Computed values

Q: What does DFT (r2SCAN) give for a (0001) slab of intermetallic Fe$_3$Ni$_2$ (R$\bar{3}$m) (8.1 Å film)?
A: The density of states within about 0.2 eV of the Fermi level is 0.925 states/eV per atom, the spin polarisation near the Fermi level is -70.33 % and the largest spin moment on one atom is 3.254 μB.

Q: What does WC give for a (1 1 0) slab of intermetallic PbBi (P4/mmm) (12.5 Å film) (remark: doubtful: the k-mesh, or the interpolation on it, may be too coarse)?
A: The density of states within about 0.2 eV of the Fermi level is 0.604 states/eV per atom.

Task: estimate the DFT-PBEsol result for a (0 1 0) slab of intermetallic CdIn (Cmmm) (11.8 Å film) (remark: doubtful: it includes the strain energy of another functional's geometry).
Answer: surface energy 0.57 J/m2

Task: estimate the DFT (r2SCAN) result for a (11$\bar{2}$0) slab of SnSi$_2$Ge$_3$ (P3m1) (8.1 Å film, hydrogen-capped).
Answer: electron affinity 3.25 eV